First-principles data

r²SCAN run on orthorhombic Sc3SeTe2 in Immm finished: enthalpy of formation = -1.5 eV atom⁻¹
HISS run on cubic Zn3MnO4 in P-43m finished: highest Γ-point phonon frequency of the simulation cell = 565.3 cm-1, maximum site-projected spin moment = 4.276 Bohr magnetons, energy of mixing ΔE_mix (reference states: ZnO and MnO, both in space group F-43m) = -6.013 meV/atom
vdW-DF-cx run on tetragonal VAgBaKSe4 in I-4 finished: density of states within about 0.2 eV of the Fermi energy = 0.455 states/eV per atom, near-E_F spin polarization = 99.98 %, maximum site-projected spin moment = 1.045 Bohr magnetons
PBEsol run on tetragonal Ru2TbB2 in I4/mmm finished: enthalpy of formation = -0.5 eV atom⁻¹
PBEsol run on trigonal Ga2Pt3Mn in P-3m1 (remark: not the ground state) finished: average volume per atom = 15 Å3/atom
HISS run on tetragonal SnNi6Ta in P4/mmm, +2% biaxial strain in the (110) plane finished: density of states within about 0.2 eV of the Fermi energy = 0.414 states/eV per atom, strain energy = 11.78 meV/atom, mean in-plane stress (negative in compression) = 7.458 GPa
PBEsol run on tetragonal Au4Cs6BrCl in I4/mmm finished: hole conductivity effective mass (directional harmonic mean) = 0.334 m_e, isotropic shear modulus μ (Hill approximation) = 8.85 GPa, E_VRH = 22.30 GPa, highest Γ-point phonon frequency of the simulation cell = 103.5 cm-1, energy of mixing ΔE_mix (reference states: Cs3Au2Br and Cs3Au2Cl, both in space group P4/mmm) = 1.967 meV/atom, Hill-averaged Poisson ratio = 0.260
r²SCAN run on orthorhombic Al6Ir2CoTi3 in Cmmm finished: density of states within about 0.4 eV of the Fermi energy = 0.610 states/eV per atom
PET-OMat-S (machine-learned potential) run on W3MoC4 in Pmm2 finished: average volume per atom = 11 Å3/atom
r²SCAN run on tetragonal lithium aluminum diselenide (LiAlSe2) in I-42d, on the lattice of LiAlS2 (remark: without LO-TO splitting) finished: highest optical phonon frequency at Γ = 460 cm-1
LDA run on monoclinic Zn2LiNaRb2O4 in Cm (remark: doubtful: it includes the strain energy of another functional's geometry) finished: enthalpy of formation = -1.6 eV atom⁻¹
rVV10 run on rhombohedral In2Sc2O in R-3m (remark: doubtful: it includes the strain energy of another functional's geometry) finished: enthalpy of formation = -1.4 eV atom⁻¹
r2SCAN+rVV10 run on tetragonal Li4PoTe in P4/mmm finished: average volume per atom = 23 Å3/atom
rVV10 run on trigonal TiSb2O6F2 in P-3 finished: second-order elastic constant C33 = 36.37 GPa, second-order elastic constant C44 = 8.59 GPa, Hill-averaged Poisson ratio = 0.295
HSE06 run on rhombohedral NaGeAs in R3m finished: calculated minimum direct band gap = 1.192 eV
GW (G0W0 from HSE06) run on KRbAl2Se4 in Pm, on the lattice of KRbAl2S4 finished: calculated minimum direct band gap = 4.987 eV